{"formula": "Hg2Cd3Te5", "sg": "R3m", "xc": "Stillinger-Weber (force field)", "volume [Å³ per atom]": 33.9}